At the harmonic transition-state theory on optB88-vdW//rev-vdW-DF2 level, the reaction WCp2* + H* → W(Cp)* + CpH* on W(110) (remark: the same calculation in rev-vdW-DF2 missed its lab check on barriers; an adsorbate's ring lies on the surface, and has nearly left its metal; the saddle is only one stage's, and another may be higher; DFT didn't follow the whole path) shows a 200 °C forward rate constant per site at unit coverages, log10(k/s⁻¹) of -7.6, a 300 °C forward rate constant per site at unit coverages, log10(k/s⁻¹) of -4.1 and a 400 °C forward rate constant per site at unit coverages, log10(k/s⁻¹) of -1.6. According to harmonic transition-state theory on r2SCAN+rVV10//rev-vdW-DF2, the reaction EtCpH* → (EtCp)* + H* on Al-terminated NiAl(100) (EtCpH: 1-ethylcyclopentadiene) (remark: the same calculation in rev-vdW-DF2 missed its lab check on barriers) has a log10 of the forward rate coefficient in s⁻¹ at 200 °C of 4.6, a log10 of the forward rate coefficient in s⁻¹ at 300 °C of 6.3, a log10 of the forward rate coefficient in s⁻¹ at 400 °C of 7.5, a common logarithm of the rate constant of the back reaction in s⁻¹ per site, at 300 °C and unit coverages of 1.5 and a log10 of the fraction of gas-phase collisions with the surface that lead to reaction at 300 °C of 0.0. At the harmonic transition-state theory on rev-vdW-DF2 level, the reaction AlH3(N(CH3)3)* → AlH3* + N(CH3)3* on Al-terminated Al3Ti(110) precovered with 3.6 N(CH3)2 per nm² (1.4 nm² of surface per periodic cell) (remark: this method missed its lab check on clean surfaces' barriers; an adsorbed state may be short-lived; it may split as it lands; getting through the layer probably has a higher barrier; no saddle, as the path falls straight to the products; may be too fast, as any rise to the separated fragments isn't counted) shows a log10 of the forward rate coefficient in s⁻¹ at 200 °C of 11.5, a log10 of the forward rate coefficient in s⁻¹ at 300 °C of 11.4 and a log10 of the forward rate coefficient in s⁻¹ at 400 °C of 11.3. At the harmonic transition-state theory on RPBE//rev-vdW-DF2 level, the reaction CH2N* → CH2* + N* on Sc/Si-terminated ScSi(010) (axes c < a < b) shows a log10 of the forward rate coefficient in s⁻¹ at 200 °C of -2.1, a log10 of the forward rate coefficient in s⁻¹ at 300 °C of 0.5, a log10 of the forward rate coefficient in s⁻¹ at 400 °C of 2.3 and a common logarithm of the rate constant of the back reaction in s⁻¹ per site, at 300 °C and unit coverages of 3.4. According to harmonic transition-state theory on RPBE//rev-vdW-DF2, the reaction Ru(EtCp)2* + H* → Ru(EtCp)* + EtCpH* on Al/Ru-terminated RuAl(110) (EtCpH: 1-ethylcyclopentadiene) (remark: the path may rise further; only an estimate, as no saddle converged) has a 200 °C forward rate constant per site at unit coverages, log10(k/s⁻¹) of -12.1, a 300 °C forward rate constant per site at unit coverages, log10(k/s⁻¹) of -7.6, a 400 °C forward rate constant per site at unit coverages, log10(k/s⁻¹) of -4.5 and a common logarithm of the rate constant of the back reaction in s⁻¹ per site, at 300 °C and unit coverages of -14.0. At the harmonic transition-state theory on RPBE//rev-vdW-DF2 level, the reaction CH3CH2CH2CH2* → CH3CH2CHCH2* + H* on Rh(100) shows a log10 of the forward rate coefficient in s⁻¹ at 200 °C of 10.8, a log10 of the forward rate coefficient in s⁻¹ at 300 °C of 11.2, a log10 of the forward rate coefficient in s⁻¹ at 400 °C of 11.4 and a common logarithm of the rate constant of the back reaction in s⁻¹ per site, at 300 °C and unit coverages of 8.1. According to harmonic transition-state theory on optB88-vdW//rev-vdW-DF2, AlH$_{3}$(N(CH$_{3}$)$_{3}$)* → AlH$_{2}$(N(CH$_{3}$)$_{3}$)* + H* on Al-terminated Ni$_{2}$Al$_{3}$(10$\bar{1}$1) (remark: the same calculation in rev-vdW-DF2 missed its lab check on barriers) has a log10 of the forward rate coefficient in s⁻¹ at 200 °C of 9.1, a log10 of the forward rate coefficient in s⁻¹ at 300 °C of 9.9, a log10 of the forward rate coefficient in s⁻¹ at 400 °C of 10.5, a common logarithm of the rate constant of the back reaction in s⁻¹ per site, at 300 °C and unit coverages of 9.6 and a log10 of the fraction of gas-phase collisions with the surface that lead to reaction at 300 °C of 0.0. According to harmonic transition-state theory on RPBE//rev-vdW-DF2, the reaction CHCCCHCCHO* + O* → CHCCCHCCO* + OH* on the Ir(100) surface (remark: close to its periodic image, so may depend on the cell's size) has a 200 °C forward rate constant per site at unit coverages, log10(k/s⁻¹) of 1.0, a 300 °C forward rate constant per site at unit coverages, log10(k/s⁻¹) of 3.3, a 400 °C forward rate constant per site at unit coverages, log10(k/s⁻¹) of 4.9 and a common logarithm of the rate constant of the back reaction in s⁻¹ per site, at 300 °C and unit coverages of -1.1. At the harmonic transition-state theory on optB88-vdW//rev-vdW-DF2 level, the reaction Cu(dmap)2* → Cu(dmap)* + dmap* on Al-terminated θ-CuAl2(001) precovered with 21.9 Cu per nm² (1.83 nm² cell, dmap: 1-dimethylamino-2-propoxide) (remark: the same calculation in rev-vdW-DF2 missed its lab check on clean surfaces' barriers; the surface itself rearranges; a bond is so stretched that an adsorbate may be little more than its pieces; the layer has a lower arrangement that the search missed; the saddle has no imaginary mode on a rigid slab; the layer rearranges into a lower form than its reference; the layer is metastable; may be too fast, as any rise to the separated fragments isn't counted) shows a log10 of the forward rate coefficient in s⁻¹ at 200 °C of 8.9, a log10 of the forward rate coefficient in s⁻¹ at 300 °C of 9.5 and a log10 of the forward rate coefficient in s⁻¹ at 400 °C of 9.9. At the harmonic transition-state theory on r2SCAN+rVV10//rev-vdW-DF2 level, the reaction PtCl2(CO)2* → PtCl2(CO)* + CO* on Si-terminated PtSi(011) (axes b < a < c) precovered with 5.7 I per nm² (1.58 nm² of surface per periodic cell) (remark: the same calculation in rev-vdW-DF2 missed its lab check on clean surfaces' barriers; the surface itself rearranges; it may split as it lands; the layer rearranges into a higher form than its reference, and a lower one may exist; getting through the layer probably has a higher barrier; only an estimate, as no saddle converged; may be too fast, as any rise to the separated fragments isn't counted) shows a log10 of the forward rate coefficient in s⁻¹ at 200 °C of -2.3, a log10 of the forward rate coefficient in s⁻¹ at 300 °C of 0.4 and a log10 of the forward rate coefficient in s⁻¹ at 400 °C of 2.3. At the harmonic transition-state theory on optB88-vdW//rev-vdW-DF2 level, the bond-breaking step CH$_{3}$CH$_{2}$I* → CH$_{2}$CH$_{2}$I* + hydrogen adatom on molybdenum (110) with a preadsorbed CH$_{2}$CHCHCH$_{2}$ density of 1.8 nm⁻² (1.12 nm² of surface per periodic cell) (remark: the same calculation in rev-vdW-DF2 missed its lab check on clean surfaces' barriers; the layer has a lower arrangement that the search missed; the saddle is mainly another motion than the bond's breaking; further bonds break past the saddle) shows a log10 of the forward rate coefficient in s⁻¹ at 200 °C of 11.9, a log10 of the forward rate coefficient in s⁻¹ at 300 °C of 12.1 and a log10 of the forward rate coefficient in s⁻¹ at 400 °C of 12.3. At the harmonic transition-state theory on r2SCAN+rVV10//rev-vdW-DF2 level, the reaction AlH2(N(CH3)3)* → AlH(N(CH3)3)* + H* on Al-terminated D023-ZrAl3(110) (remark: the same calculation in rev-vdW-DF2 missed its lab check on barriers) shows a log10 of the forward rate coefficient in s⁻¹ at 200 °C of 9.2, a log10 of the forward rate coefficient in s⁻¹ at 300 °C of 10.0, a log10 of the forward rate coefficient in s⁻¹ at 400 °C of 10.5 and a common logarithm of the rate constant of the back reaction in s⁻¹ per site, at 300 °C and unit coverages of 11.3. According to harmonic transition-state theory on r2SCAN+rVV10//rev-vdW-DF2, the reaction cyclo[CH2CHCHCHCHCH]* → C6H6* + H* on Mo/Si-terminated tetragonal MoSi2(110) (remark: the same calculation in rev-vdW-DF2 missed its lab check on barriers) has a log10 of the forward rate coefficient in s⁻¹ at 200 °C of 5.5, a log10 of the forward rate coefficient in s⁻¹ at 300 °C of 7.2, a log10 of the forward rate coefficient in s⁻¹ at 400 °C of 8.4 and a common logarithm of the rate constant of the back reaction in s⁻¹ per site, at 300 °C and unit coverages of 5.1. According to harmonic transition-state theory on RPBE//rev-vdW-DF2, *MoOI → *MoI + *O on Mo$_{5}$Si$_{3}$(110) (Si-terminated) has a log10 of the forward rate coefficient in s⁻¹ at 200 °C of 8.3, a log10 of the forward rate coefficient in s⁻¹ at 300 °C of 9.0, a log10 of the forward rate coefficient in s⁻¹ at 400 °C of 9.6 and a common logarithm of the rate constant of the back reaction in s⁻¹ per site, at 300 °C and unit coverages of 8.5. At the harmonic transition-state theory on rev-vdW-DF2 level, the reaction Ru(MeCp)2* → Ru(MeCp)* + (MeCp)* on Ru(0001) precovered with 7.5 CO per nm² (1.59 nm² of surface per periodic cell) (remark: this method missed its lab check on clean surfaces' barriers; may be too fast, as any rise to the separated fragments isn't counted) shows a log10 of the forward rate coefficient in s⁻¹ at 200 °C of -2.8, a log10 of the forward rate coefficient in s⁻¹ at 300 °C of -0.1 and a log10 of the forward rate coefficient in s⁻¹ at 400 °C of 1.8. According to harmonic transition-state theory on r2SCAN+rVV10//rev-vdW-DF2, Si$_{2}$H$_{6}$* → 2 SiH$_{3}$* on mixed Ni/Si-terminated NiSi(111) with 8.6 CO/nm² preadsorbed (1.16 nm² of surface per periodic cell) (remark: the same calculation in rev-vdW-DF2 missed its lab check on clean surfaces' barriers; the surface itself rearranges; the saddle has no imaginary mode on a rigid slab; the layer rearranges into a higher form than its reference, and a lower one may exist; DFT didn't follow the whole path) has a log10 of the forward rate coefficient in s⁻¹ at 200 °C of -9.8, a log10 of the forward rate coefficient in s⁻¹ at 300 °C of -6.4 and a log10 of the forward rate coefficient in s⁻¹ at 400 °C of -4.0.